Within PBEsol on HSE06 geometries, a nearest-neighbor C_Al–V_O pair in α-aluminum(III) oxide (R-3c) (q = 0, S = 1/2, approximately C1 symmetry) (remark: this charge is never the stable one) is found to have a spin population summed over all Al atoms of 0.08 electrons, a spin population summed over all C atoms of 0.71 electrons and a spin population summed over all O atoms of 0.21 electrons.

Within B3LYP-D4/C-PCM, the second intermediate in the aqueous cleavage of the Si-O bond of Si(OSiH3)(OH)2-OSiH3 (a cluster model of SiO2) by HF (4 further explicit waters, etchant at 1 mol/L, associative path; at this point: adduct) is found to have a silicon–oxygen separation along the bond to the leaving group of 1.653 angstrom, a Si–F distance to the incoming group of 1.692 angstrom and a new bond–leaving group bond angle of 94 degrees.

An O atom (neighbours Ga at 1.88 Å (which has 4 O), Zn at 1.97 Å (4 O), In at 2.06 Å (4 O); 2.78 Å from the defect) at an O vacancy (charge +2; the missing O was bonded to 3 In and 1 Ga; nearest metals Ga at 2.1 Å, In at 2.3 Å, In at 2.4 Å, In at 2.5 Å and Zn at 3.1 Å) in InGaZnO4 in the amorphous phase was studied in LAK on r2SCAN geometries (remark: such values missed their lab check; a learned potential made the glass; includes a lasting rearrangement of the glass; the sign means little, as η is near 1), where its C_Q(¹⁷O) equals -3.56 MHz and its ηQ equals 0.94.

The reaction Si-H + HBr → Si-Br + H2 of one molecule with one Si-H bond in amorphous hydrogenated silicon nitride (SiN:H) with 20 atomic percent hydrogen (simulation cell Si44N62H26) (averaged over 3 representative bonds) was studied in PBE0-D3(BJ) on r2SCAN+rVV10 geometries (remark: the same calculation in r2SCAN+rVV10 missed its lab check on reaction energies; the glass is a bond-switching model; many such bonds gave no path), where its energy change on reaction (starting from the free gas and the empty glass, by-product lost to the gas phase, negative if energetically favoured) equals -0.12 eV.

Within ωB97M-V//r2SCAN+rVV10, hydroxylated monoclinic HfO2(001) (7.6 bridging OH per nm²) with adsorbed HF (0.95 intact molecules per nm²) (remark: not checked against measurements; at best metastable, as a reacted form is lower in r2SCAN+rVV10) is found to have an Ead (negative values indicate attraction to the surface) of -0.70 eV.

Within rev-vdW-DF2, the reaction CHOH* → CH* + OH* on Si-terminated tetragonal MoSi2(112) (remark: not checked against measurements; the surface itself rearranges) is found to have a reaction energy relative to isolated adsorbed species, without coadsorbate interactions of -1.89 eV.

The reaction MoO2Cl2 → MoO2Cl* + Cl* (dissociative adsorption) on clean GaN(10-10) (0.99 nm² surface cell) was studied in r2SCAN+rVV10 (remark: not checked against measurements), where its reaction energy relative to the separated reactants equals -3.54 eV.

A surface Al atom (bonded to 3 N, and to O of the adsorbate; 0.1 Å above the adsorbate-free surface's top heavy atom) beside reacted H2O (split into OH (on Al) and H (on N)) on clean AlN(10-10) (surface concentration Γ = 1.08 nm⁻²) was studied in r2SCAN ΔSCF on r2SCAN+rVV10 geometries (remark: its lab check passed, but had no case like this; other products may be lower), where its EB(Al 2p3/2) − EB(substrate Al 2p3/2) equals 0.30 eV, its initial-state contribution to the substrate-referenced aluminum 2p3/2 binding-energy shift equals -0.14 eV and its screening component of the substrate-referenced aluminum 2p3/2 binding-energy shift equals 0.44 eV.

Within rev-vdW-DF2 on r2SCAN+rVV10 geometries, Mn adatom on a free-standing 1H-WS2 monolayer with two neighbouring V_S2 column vacancies, top and bottom S missing in each (remark: not checked against measurements; assumes that the spin changes freely) is found to have a permeation barrier across the sheet, referenced to the landing site of 2.08 eV.

Within HSE06 on r2SCAN geometries, an O atom (bonded to 3 In and 1 Ga; 3.79 Å from the defect) at interstitial H (charge -1; as H on metal; nearest metals Zn at 1.9 Å, In at 1.9 Å, In at 2.1 Å, In at 3.2 Å and In at 3.3 Å) in amorphous 2:2:1 indium-gallium-zinc oxide (remark: such values missed their lab check; a learned potential made the glass; usually not the lowest form at this charge) is found to have a C_Q(¹⁷O) of -2.83 MHz.

Ce-doped polar orthorhombic ZrO2 (Pca2₁) with Ce on 6.25% of cation sites (one Zr30Ce2O64 quasi-random supercell as a single-domain (111) film, equibiaxial strain of +1%, Voigt axes set with 1 on the long axis and 3 on the polarization vector counted from the fluorite structure) was studied in r2SCAN+rVV10 (remark: not checked against measurements), where its piezoelectric charge constant d33,f of a clamped film, perpendicular to the film plane equals -2.30 pm/V.

Within B2GP-PLYP-D3(BJ)//ωB97X-D3(BJ), the gas-phase ion-pair formation e⁻ + MoO2(NEt2) → MoO2⁻ + NEt2⁺ (rearranged) + e⁻ (remark: not checked against measurements) is found to have a thermochemical threshold at 0 K of 7.23 eV.

Within r2SCAN+rVV10//rev-vdW-DF2, CH2NH* dissociation to CH2* + NH* on Mo5Si3(110)-Si (remark: the same calculation in rev-vdW-DF2 missed its lab check; a much lower path may exist) is found to have a transition-state energy relative to the adsorbed reactant of 1.76 eV and a transition-state energy relative to the gas-phase reactant of -0.68 eV.

Within DFT-r2SCAN, the fcc Ir(111) / 6.9 S atoms per nm² / fcc Ir(111) junction (listed from the bottom up, close-packed rows parallel, the two leads twinned) (remark: an idealized interface) is found to have an average QTAIM (Bader) charge of the interlayer S atoms of -0.28 e and a shortest S-Ir contact of 2.28 angstrom.

P on Si's site next to interstitial H in Si2N2O (Cmc21) (charge +1, spin 1/2, about C1 symmetry, nucleus: Si with 1 O at 1.62 Å and 3 N at 1.72 to 1.74 Å, 2.82 Å from the atom with the most spin) was studied in r2SCAN on HSE06 geometries (remark: this charge is never the stable one), where its Voronoi spin population of the atom equals -0.001 electrons.

dicobalt hexacarbonyl tert-butylacetylene adsorbed on bare W(110) (coverage 0.67 per nm², intact) was studied in r2SCAN+rVV10 (remark: partly dissociated, with a bond stretched by over 18%), where its shortest bond length between an Co atom of the adsorbate and an W atom of the surface equals 2.59 angstrom, its shortest bond length between an C atom of the adsorbate and an W atom of the surface equals 2.09 angstrom, its shortest bond length between an O atom of the adsorbate and an W atom of the surface equals 2.12 angstrom, its shortest bond length between an H atom of the adsorbate and an W atom of the surface equals 1.91 angstrom, its maximum change in Co–C bond length upon adsorption equals 0.745 angstrom and its largest Δr(Co–Co) upon adsorption equals 0.491 angstrom.